Calculated properties

Ta₃ZrW₂ in No. 123 (+2% uniaxial strain along [001]) was studied in DFT (LDA), where its atomic volume equals 17.4 Å^3/atom. ordered MoSe₀.₅Te₁.₅ in No. 6 (+1.5% uniaxial strain along [100]) was studied in DFT (LDA), where its density of states within about 0.2 eV of the Fermi energy equals 0.396 states/eV per atom, its strain energy equals 1.785 meV atom⁻¹ and its uniaxial stress σ (positive in tension) equals 1.637 GPa. dititanium carbide (Ti₂C) in No. 136 (on the lattice of Zr2C) was studied in DFT-PBEsol, where its density of states within about 0.2 eV of the Fermi energy equals 0.897 states/eV per atom, its orientationally averaged unscreened plasma frequency equals 3.202 eV, its Drude ħω_p (ab-plane component) equals 2.963 eV, its ħω_p,c equals 3.633 eV, its directionally averaged resistivity–mean free path product equals 12.96 10⁻¹⁶ Ω m² and its product of resistivity and electron mean free path in the ab plane equals 15.08 10⁻¹⁶ Ω m². Nb₂AlC in No. 160 was studied in SCAN, where its formation energy equals -0.60 eV atom⁻¹. BaSi2 in P6/mmm (-0.5% uniaxial strain along [11-20]) was studied in AM05, where its calculated band gap Eg equals 0.00 eV. As measured, unstrained BaSi2 (phase not stated) has a band gap of 1.3 eV (indirect, approximate). SrAg₂Se₂ in No. 164 was studied in optB88-vdW, where its ΘD (elastic) equals 192.8 K. Within MN12-SX, CdCN2 in R-3m (-0.5% biaxial strain in the (0001) plane) is found to have a calculated lowest direct band-gap energy E_dir of 3.329 eV. gallium(II) sulfide (GaS) in No. 58 (+1% uniaxial strain along [100]) was studied in RS-DDH, where its calculated lowest direct band-gap energy E_dir equals 3.036 eV. In experiments on unstrained GaS (hexagonal layered, P63/mmc), the smallest direct gap is 3.1 eV. W₃Fe₅ in No. 123 was studied in DFT-r2SCAN (remark: without LO-TO splitting), where its highest phonon wavenumber at q = 0 (without LO–TO splitting) equals 311 1/cm. SrMgCu2Ag2 in P-3m1 was studied in DFT-HSE06, where its atomic volume equals 21.3 Å^3/atom. Within DFT-PBEsol, MgScPtAu in No. 216 (remark: without LO-TO splitting) is found to have a highest phonon wavenumber at q = 0 (without LO–TO splitting) of 272 1/cm. AgCuIn₂S₄ in No. 121 was studied in PET-OMat-S (machine-learned potential), where its stiffness matrix element C44 equals 26.81 GPa, its polycrystalline Poisson's ratio ν (Hill average) equals 0.354, its longitudinal acoustic velocity (polycrystalline average) equals 4.241 km/s, its polycrystalline transverse sound velocity equals 2.018 km/s and its ΘD (elastic) equals 236.5 K.